First-principles data

r²SCAN predicts that Cl2 Cs2 F2 K1 Rb1 in P2/m, #10 (remark: doubtful: the cell and its end members may not have kept one structure) has an energy of mixing from Cs2RbKF4 and Cs2RbKCl4 in the P2/m structure of 111.3 meV/atom.